Simulation summary

* fluorinated m-HfO$_{2}$($\bar{1}$11), F areal density 18.3 × 10¹⁴ cm⁻², reaction Hf(TMEDA)* + 4 F* → Hf vacancy + HfF4(TMEDA)(g) (TMEDA = tetramethylethylenediamine) at a top Hf atom (originally bonded to 6 F; already out on the surface, 6.3 Å from its lattice site), for a reconstructed variant of the surface, lateral cell area 1.31 nm²: RPBE//r2SCAN+rVV10 (remark: not checked against measurements; the surface has many rebuilt forms, and lower ones may exist; the surface is metastable, as it has a lower form) desorption energy of the etch product 0.25 eV